Sr<sub>4</sub>SbI<sub>5</sub> in #12
functional: perturbation theory (r2SCAN)
ion-clamped dielectric constant passed to AMSET: 4.0

TiGe<sub>2</sub>O<sub>6</sub> in #15
functional: perturbation theory (r2SCAN)
ion-clamped dielectric constant passed to AMSET: 3.7

β-GaSe in P63/mmc
functional: perturbation theory (r2SCAN)
ion-clamped dielectric constant passed to AMSET: 6.8

Mg<sub>2</sub>CdS<sub>3</sub> in #36, temperature: 600, bands: hse06, carriers: electrons, doping: 19
functional: perturbation theory (r2SCAN)
ion-clamped dielectric constant passed to AMSET: 4.2

CaMg<sub>5</sub>Sb<sub>4</sub> in #164
functional: perturbation theory (r2SCAN)
ion-clamped dielectric constant passed to AMSET: 10.0

hexagonal diyttrium dioxide sulfide in #164
functional: perturbation theory (r2SCAN)
ion-clamped dielectric constant passed to AMSET: 4.7

Cu<sub>3</sub>Mg<sub>2</sub>SbO<sub>6</sub> in #167
functional: perturbation theory (r2SCAN)
ion-clamped dielectric constant passed to AMSET: 4.9

Zn<sub>2</sub>Si<sub>2</sub>SbAs<sub>3</sub> in #5
functional: perturbation theory (r2SCAN)
ion-clamped dielectric constant passed to AMSET: 12.1

Cs<sub>2</sub>AgTaTe<sub>4</sub> in #70
functional: perturbation theory (r2SCAN)
ion-clamped dielectric constant passed to AMSET: 5.2

pyrochlore indium digermanate
functional: perturbation theory (r2SCAN)
ion-clamped dielectric constant passed to AMSET: 4.3

SrLa<sub>2</sub>Te<sub>4</sub> in #122
functional: perturbation theory (r2SCAN)
ion-clamped dielectric constant passed to AMSET: 9.3

Bi<sub>3</sub>GaS<sub>6</sub> in #36
functional: perturbation theory (r2SCAN)
ion-clamped dielectric constant passed to AMSET: 10.9